When the band of the antisymmetric Si-O stretch of O bonded to two Si (one mode per cell) at the reacting site after the step Si-O-H* + HfCl4 → Si-O-HfCl3* + HCl (earlier: SiCl4 binds at O-H and loses Cl as HCl, then H2O replaces the grafted group's Cl with OH, releasing HCl (three times)) on SiO2(101) (α-cristobalite, 4.9 single silanols/nm²) (cell covering 1.6 square nanometres) is calculated with GGA-PBEsol (remark: such values missed their lab check in r2SCAN+rVV10; the product may have lower forms), the harmonic frequency is 1168 cm⁻¹.